According to r2SCAN ΔSCF on r2SCAN+rVV10 geometries, a surface Mo atom (bonded to 10 Mo, and to F of the adsorbate; level with the adsorbate-free surface's top heavy atom; one of 2 alike) beside intact adsorbed hexafluorobutadiene on clean Mo(110) surface (adsorbate coverage of 0.89 per nm²) (remark: its lab check passed, but had no case like this; at best metastable, as a reacted form is lower) has a BE(Mo 3d5/2) relative to the Fermi edge with single-line experimental calibration of 227.78 eV, a molybdenum 3d5/2 core-electron binding energy shift (ΔCEBE) from the same level in the substrate of -0.11 eV, a Mo 3d5/2 initial-state shift vs. the substrate line of 0.05 eV and a screening component of the substrate-referenced molybdenum 3d5/2 binding-energy shift of -0.16 eV.

According to one-shot HSE06 on r2SCAN+rVV10 orbitals and geometries, a freestanding anatase (I41/amd) TiO2 (100) slab with 6 cation layers (clean surface) (remark: not checked against measurements; these methods wrongly put other TiO2 phases below rutile) has an energy relative to bulk rutile (P42/mnm) of 158.8 meV per cation and an energy of the parent bulk crystal relative to bulk rutile (P42/mnm) of -90.5 meV per cation.

According to optB88-vdW//rev-vdW-DF2, the reaction CH3NH2* → CH3* + NH2* on Si-terminated hexagonal MoSi2(10-11) (remark: the same calculation in rev-vdW-DF2 missed its lab check) has an energy barrier for the surface reaction from the adsorbed initial state of 2.07 eV and a TS energy vs. gas-phase reactant of 0.81 eV.

At the harmonic transition-state theory on RPBE//rev-vdW-DF2 level, the cleavage of adsorbed H2O into adsorbed OH and one H adatom on the Si-terminated (021) face of TiSi2 in the C49 structure (lattice constants ordered a < c < b) (remark: the surface itself rearranges) shows a decadic logarithm of the forward rate coefficient in s⁻¹ at 200 °C of 9.0, a decadic logarithm of the forward rate coefficient in s⁻¹ at 300 °C of 9.5, a decadic logarithm of the forward rate coefficient in s⁻¹ at 400 °C of 9.8, a log10(k_rev/s⁻¹) at 300 °C, per site at unit coverages of -0.6 and a common logarithm of the reaction probability per molecule striking the surface from the gas at 300 °C of -6.2.

At the r2SCAN level, a Zn atom (bonded to 5 O; 3.75 Å from the defect) at an O vacancy (charge 0; the missing O was bonded to 3 Ga; nearest metals Ga at 1.6 Å, Ga at 1.7 Å, Ga at 2.4 Å, Ga at 2.8 Å and Zn at 3.1 Å) in a-Ga-Zn-O (cation ratio Ga:Zn = 2:1) (remark: such values missed their lab check; a learned potential made the glass; includes a lasting rearrangement of the glass) shows a zinc-67 quadrupolar coupling C_Q of 28.9 MHz and an asymmetry parameter of the nuclear quadrupole interaction of 0.24.

At the r2SCAN level, N in an interstitial position in baddeleyite-type HfO2 (μ_tot(q = +1) = 0 μB, μ_tot(q = 0) = 1 μB, q = +1 in a metastable atomic configuration) (remark: a lower electronic state was found; one vibration describes it poorly; from an extrapolated curve; such barriers missed their lab check, and real ones can be far lower) shows a classical electron-capture energy barrier from the crossing of the configuration-coordinate curves, initial charge +1 of 0.18 eV.

At the LDA on r2SCAN+rVV10 geometries level, Mg in place of Ti paired with a vacancy of O at the 180° domain wall on (100) in tetragonal BaTiO3 (with a and b clamped to SrTiO3, charge 0, defect at (0.5, 0.5, 0.5) and (0.5, 0.5, 0) of the non-polar parent's cell, one defect per 65 Å² of wall, wall moving held flat) (remark: not checked against measurements; may not be converged with the cell's length) shows an energy barrier for moving the defect-free domain wall over the same wall area of 0.350 eV.

According to ωB97M-V/SMD//B3LYP-D4 with no outer waters, [Ga(C4H5O6)(H2O)5]²⁺ dissolved in water (octahedral, singlet, ligand bound by 1 carboxyl O, protonated at alcohol O ×2 and carboxyl O; ligand, in any protonation state: L-tartrate) has a Wiberg index of the gallium–carboxyl oxygen bond of 0.47, a lowest Ga–OH2 Wiberg bond index of 0.39 and a max. WBI(Ga–OH2) of 0.41.

According to a collision-limit estimate on PBE0-D3(BJ), the gas-phase reaction TaCl4(NMe2) → TaCl4 + NMe2 (remark: not checked against measurements) has a log10 of the upper limit to the high-pressure-limit rate constant (s⁻¹) at 200 °C of -13.4, a log10 of the upper limit to the high-pressure-limit rate constant (s⁻¹) at 300 °C of -7.7 and a log10 of the upper limit to the high-pressure-limit rate constant (s⁻¹) at 400 °C of -3.8.

At the LC-ωPBE-D3(BJ)/SMD//B3LYP-D4 level, H2SO4-mediated Si–N bond cleavage in the Si(OH)3-N(SiH3)2 cluster model of SiN_x in water (3 extra explicit H2O, [preassociated etchant] = 1 M, associative mechanism) (remark: this method missed its lab check; the change with temperature is unreliable; ωB97M-V's Si-N barriers are far below those from measured etch rates) shows a log10 of the per-bond transition state theory rate in s⁻¹ at 80 °C with 1 M preformed etchant complex of 4.8 and a log10 of the per-bond transition state theory rate in s⁻¹ at 160 °C with 1 M preformed etchant complex of 4.4.

At the r2SCAN level, a vacancy of O next to a vacancy of O in beta-Ga2O3 (C2/m) (on the O site with 3 Ga neighbours at a mean 1.91 Å and the O site with 3 Ga neighbours at a mean 1.87 Å, net spin 1 μB at charge +1 and 0 μB at charge 0, in a metastable form at charge 0) (remark: one charge is never the lowest (negative U)) shows a ΔQ (+1/0) of 3.90 amu^½ Å and a max. atomic displacement, +1/0 of 0.30 Å.

At the transition-state theory on r2SCAN+rVV10 level, the reaction Mo(cht)(CO)3 → Mo(cht)(CO)3* (between the inhibitors; Mo(cht)(CO)3 = tricarbonyl(cycloheptatriene)molybdenum) at a full inhibitor layer of 3-hexyne (bound by hexyne → C6H9* + ½ H2; 3.4 per nm²), less one molecule per cell, on clean W(110) surface (1.48 nm² periodic slab, gas held at 10 Pa) (remark: not checked against measurements; from a constrained structure, not a true saddle; the top may be a constrained point on the way into the layer; with estimated vibrations) shows a common logarithm of the net per-site reaction rate in s⁻¹ at 150 °C, competition from other reactions ignored of 1.9, a common logarithm of the net per-site reaction rate in s⁻¹ at 250 °C, competition from other reactions ignored of 0.6 and a common logarithm of the net per-site reaction rate in s⁻¹ at 350 °C, competition from other reactions ignored of -0.2.

At the HISS level, O-vacancy defect near the interface of an amorphous HfO2 film on amorphous InGaZnO4 (layer: amorphous InGaZnO4, distance from interface 1: 6.3 Å, bonded atoms: 2 Ga + 1 In, Fermi level: VBM of a-InGaZnO4, reference: O2 molecules) (remark: one site in one model; includes a wider rearrangement of the stack; not converged with the cell's size; not checked against measurements) shows an E_f (q = 0) of 3.87 eV.

According to B2GP-PLYP-D3(BJ)//ωB97X-D3(BJ), dissociative electron capture by gaseous CoF2(OH) to form the CoF2⁻ anion and neutral OH (remark: not checked against measurements; spin-contaminated) has a thermochemical threshold at 0 K of 0.22 eV.

According to r2SCAN+rVV10, Au_3 on clean TiC(100) (most stable cluster geometry obtained, surface reaction not included) (remark: this method missed its lab check) has a −E_form per atom of the adsorbed cluster, relative to isolated adatoms (positive = stable) of 0.64 eV, an energy required to detach a single atom from the cluster onto the bare surface as an isolated adatom of 1.30 eV, an excess energy per atom relative to the bulk metal of 0.74 eV and an Eb/n relative to isolated gas-phase atoms (positive = bound) of 3.08 eV.

According to transition-state theory on rev-vdW-DF2//r2SCAN+rVV10, pinacolborane adsorbed on bare Ru(0001) (1.01 nm² cell, gas at 10 Pa) (remark: this method missed its lab check on desorption) has a log10 of the equilibrium fractional coverage by the intact molecule at 250 °C, ignoring reactions of -7.6.